First-principles data

| Compound | Symmetry | measured | Theory | Remark | Polycrystalline P-wave velocity [km s⁻¹] | Aggregate shear-wave velocity VS [km s⁻¹] | Debye temperature from elastic wave velocities [K] |
|---|---|---|---|---|---|---|---|
| Ba3SrCl8 | Pm-3m | - | DFT (PBEsol) | - | 3.843 | 1.942 | 207.5 |
| SnZn2Zr2 | Cmmm | - | DFT (PBEsol) | - | 5.008 | 2.773 | 348.7 |
| PbZn3TeSeS2 | Pm | - | DFT (PBEsol) | - | 3.438 | 1.565 | 180.8 |
| manganese thiochromite | P-1 | - | r2SCAN meta-GGA | doubtful | 5.819 | 3.366 | 428.4 |
| AlBaNaH6 | F-43m | - | PET-OMAD-S+D3(BJ) (machine-learned potential) | - | 4.671 | 2.701 | 393.9 |
| Al4CuTi | Amm2 | - | DFT (PBEsol) | - | 7.173 | 4.233 | 569.4 |
| Ca10MgCd | I4/mmm | - | DFT (PBEsol) | - | 4.188 | 2.358 | 235.3 |
| In2Ti6O | Fm-3m | - | DFT-LDA | - | 5.927 | 2.993 | 403.6 |
| TiMoSi | Ima2 | - | DFT (PBEsol) | - | 7.321 | 4.141 | 561.6 |
| Rb2AcYTe2S2 | P2/m | - | DFT (PBEsol) | - | 3.409 | 1.983 | 200.8 |
| Na2LiAc3Sb3H3 | R32 | - | r2SCAN meta-GGA | - | 3.748 | 2.185 | 254.2 |
| Pd2Ta3HfSi4 | Cm | - | DFT (PBEsol) | - | 5.633 | 3.171 | 424.4 |
| PdScAs | F-43m | - | PET-OMat-S (machine-learned potential) | - | 4.822 | 2.478 | 308.1 |
| Mg3GeO | Pm-3m | - | HSE06 hybrid DFT | - | 6.989 | 4.335 | 579.1 |
| rock-salt strontia | - | longitudinal speed of sound = 5.77 km/s (rock salt, polycrystal), transverse speed of sound = 3.43 km/s (300 K, Hill average of single-crystal elastic constants), Debye temperature = 437.8 K (rock salt, 298 K, from elastic constants, Hill average of single-crystal elastic constants, ultrasonic pulse) | PET-OMAD-S (machine-learned potential) | - | 5.641 | 3.304 | 425.7 |
| Zn3PdNi2Sc6 | Cmmm | - | DFT (PBEsol) | - | 5.312 | 2.816 | 364.6 |
| Cs3KAu2AsP | Pm | - | DFT (PBEsol) | - | 2.193 | 1.086 | 113.2 |
| InNb6Ta | Pm-3 | - | SevenNet-0 (machine-learned potential) | - | 4.949 | 2.336 | 292.5 |
| Rh6Y2BC | Fm-3m | - | MACE-MPA-0 (machine-learned potential) | - | 5.501 | 2.855 | 388.4 |
| Pt3Cu2La | Cmmm | - | DFT (PBEsol) | - | 4.227 | 2.101 | 273.2 |
| FrAsN2 | Fd-3m | - | PET-MAD-S 1.6 (machine-learned potential) | - | 5.004 | 2.812 | 359.2 |
| In4Pt5Pd3 | P-1 | - | DFT (PBEsol) | - | 4.215 | 2.005 | 264.9 |
| TaNbPt2Pd8 | C2/m | - | DFT (PBEsol) | - | 4.971 | 2.547 | 344.8 |
| GaAlB2As4 | Amm2 | - | DFT (PBEsol) | - | 6.112 | 3.637 | 458.6 |
| MgSiF6 | Fm-3m | - | SevenNet-0 (machine-learned potential) | - | 7.353 | 4.034 | 574.1 |
| Rb4I3BrF4 | Amm2 | - | DFT (PBEsol) | - | 2.557 | 1.200 | 131.2 |
| LuIn3C6N12 | R3 | - | HSE06 hybrid DFT | - | 5.610 | 2.785 | 381.8 |
| PbZnCd2Se2Te2 | Cm | - | DFT (PBEsol) | - | 2.933 | 1.434 | 154.1 |
| SrZn2Y | Fm-3m | - | PET-OMat-S (machine-learned potential) | - | 3.910 | 2.247 | 251.5 |
| ScTaTiFe3 | I4/mmm | - | DFT (PBEsol) | - | 5.899 | 3.198 | 445.9 |
| La4SeO3 | Pm-3m | - | DFT-LDA | - | 5.217 | 2.888 | 356.4 |
| ordered Sn0.25Ge0.75S2 | C2 | - | DFT-LDA | doubtful: it relaxed to a cell whose proportions differ from the given one's by over 8% | 3.606 | 2.081 | 243.0 |